Simulation summary

compound & system & functional & remark & isotropic static electronic polarizability [Å³] \\
\hline
gaseous Nb(O)H & name: hydridooxoniobium & ωB97M-V without VV10//ωB97X-D3(BJ) & not checked against measurements & 10.4 \\
gaseous Zn(EtCp)2 & name: bis(ethylcyclopentadienyl)zinc & ωB97M-V without VV10//ωB97X-D3(BJ) & not checked against measurements & 26.8 \\
gaseous Ta(OEt)2 & name: diethoxotantalum & ωB97M-V without VV10//ωB97X-D3(BJ) & not checked against measurements; a ground state's spin is unsure & 18.5 \\
gaseous ZnCl(NH2) & name: amidochlorozinc & ωB97M-V without VV10//ωB97X-D3(BJ) & not checked against measurements & 7.08 \\
gaseous In(C5Me5) & name: (pentamethylcyclopentadienyl)indium & ωB97M-V without VV10//ωB97X-D3(BJ) & not checked against measurements & 23.9 \\
gaseous Zr(tBu)Cl3 & name: (tert-butyl)trichlorozirconium & ωB97M-V without VV10//ωB97X-D3(BJ) & not checked against measurements & 20.0 \\
gaseous Si(SiMe3)Cl3 & name: trichloro(trimethylsilyl)silane & ωB97M-V without VV10//ωB97X-D3(BJ) & not checked against measurements & 19.5 \\
gaseous mmp & name: 1-methoxy-2-methyl-2-propoxyl radical & ωB97M-V without VV10//ωB97X-D3(BJ) & not checked against measurements & 11.2 \\
gaseous CI4 & name: tetraiodomethane & ωB97M-V without VV10//ωB97X-D3(BJ) & not checked against measurements & 21.7 \\
gaseous HfCp(OMe)3 & name: (cyclopentadienyl)trimethoxohafnium & ωB97M-V without VV10//ωB97X-D3(BJ) & not checked against measurements & 21.2 \\
gaseous SiCl(NH2) & name: amidochlorosilicon & ωB97M-V without VV10//ωB97X-D3(BJ) & not checked against measurements & 8.12 \\
gaseous Mn(iPr-amd) & name: (N,N'-diisopropylacetamidinato)manganese & ωB97M-V without VV10//ωB97X-D3(BJ) & not checked against measurements & 24.9 \\
gaseous V(NEtMe)2 & name: bis(ethylmethylamido)vanadium & ωB97M-V without VV10//ωB97X-D3(BJ) & not checked against measurements & 19.7 \\
gaseous OsO3F2 & name: difluorotrioxoosmium & ωB97M-V without VV10//ωB97X-D3(BJ) & not checked against measurements & 7.61 \\
gaseous IrO3 & name: iridium trioxide & ωB97M-V without VV10//ωB97X-D3(BJ) & not checked against measurements & 6.76 \\
gaseous SiCl3(NEt2) & name: trichloro(diethylamino)silane & ωB97M-V without VV10//ωB97X-D3(BJ) & not checked against measurements & 18.0 \\
gaseous Ga(NHMe) & name: (methylamido)gallium & ωB97M-V without VV10//ωB97X-D3(BJ) & not checked against measurements & 8.82 \\
gaseous AlH2Me & name: dihydrido(methyl)aluminium & ωB97M-V without VV10//ωB97X-D3(BJ) & not checked against measurements & 6.48 \\
gaseous ZnCp & name: (cyclopentadienyl)zinc & ωB97M-V without VV10//ωB97X-D3(BJ) & not checked against measurements & 12.6 \\
gaseous SnH3(OSiMe3) & name: trihydrido(trimethylsiloxo)tin & ωB97M-V without VV10//ωB97X-D3(BJ) & not checked against measurements & 15.5 \\
gaseous Co(CO)(NO) & name: carbonyl(nitrosyl)cobalt & ωB97M-V without VV10//ωB97X-D3(BJ) & not checked against measurements; spin-contaminated & 9.84 \\
gaseous ZrH3(SH) & name: trihydrido(sulfanyl)zirconium & ωB97M-V without VV10//ωB97X-D3(BJ) & not checked against measurements & 10.6 \\
gaseous GaH2Ph & name: dihydrido(phenyl)gallium & ωB97M-V without VV10//ωB97X-D3(BJ) & not checked against measurements & 15.1 \\
gaseous Ru(NMe2)3 & name: tris(dimethylamido)ruthenium & ωB97M-V without VV10//ωB97X-D3(BJ) & not checked against measurements & 23.3 \\